PbSi₂CGe₂ [P3m1, trigonal], +1% biaxial strain in the (11-20) plane by PBEsol -> min. optical phonon freq. at Γ (imag. as negative) 56.51 1/cm
RbCsTeF₄Br₂ [I-4m2, tetragonal] by PBEsol -> volume per atom 29 Å3/atom
AlGaP₂ [R-3m, rhombohedral], +1% biaxial strain in the (0001) plane by PBEsol (remark: without LO-TO splitting) -> ω_max(Γ) 457 1/cm
half-Heusler NbRuSb [F-43m], -2.4% biaxial strain in the (001) plane by MACE-MPA-0 (machine-learned potential) -> total energy per atom referenced to zero strain 27.16 meV atom⁻¹, mean biaxial stress (tension positive) -9.353 GPa
BeK₂GeTe₄ [I-4, tetragonal], +2% biaxial strain in the (001) plane by PBEsol -> total energy per atom referenced to zero strain 3.540 meV atom⁻¹, mean biaxial stress (tension positive) 0.851 GPa
In₂CdSiO₆ [R3, rhombohedral] by rVV10 (remark: doubtful: it includes the strain energy of another functional's geometry) -> formation enthalpy -1.8 eV atom⁻¹
ZnAu₂SiS₄ [Pmn2₁, orthorhombic], -2.4% biaxial strain in the (001) plane by r²SCAN -> volume per atom 21 Å3/atom
GaAlSrB₂O₇ [R3, rhombohedral] by WC (remark: doubtful: it includes the strain energy of another functional's geometry) -> formation enthalpy -2.6 eV atom⁻¹